Simulation summary

Q: What does LDA give for the (0 0 1) surface of Cu2Ba3Si4 in C2/m (film thickness 8.7 Å)?
A: The work function Φ is 2.85 eV.

Q: What does rev-vdW-DF2 give for an atomically thin sheet of Nb2TaHfS8 in C2/m (2 layers thick)?
A: The work function Φ is 5.67 eV.

Q: What does optPBE-vdW give for a (110)-oriented slab of CrTa3 (around 9 angstroms thick, outermost chromium swapped out for tungsten)?
A: The work function Φ is 4.91 eV.

Task: estimate the vdW-DF2 result for the (1 0 0) surface of Ga2AgLa8 in C2/m (film thickness 18.1 Å).
Answer: work function Φ 2.32 eV

Q: What does HSE03 give for the (1 0 0) surface of SnNb5 in Cmmm (film thickness 9.2 Å)?
A: The work function Φ is 4.66 eV.

Task: estimate the r2SCAN+SOC result for the (100) surface of WTi3C4 in I4/mmm (6.4 Å film).
Answer: work function Φ 3.76 eV

Task: estimate the BEEF-vdW result for the (0 1 0) surface of Cu5PdY6 in Cmmm (film thickness 14.6 Å).
Answer: work function Φ 3.37 eV

Q: What does GAM give for the (1 1 0) surface of AlCu2Ag in P4mm (film thickness 10.9 Å)?
A: The work function Φ is 4.47 eV.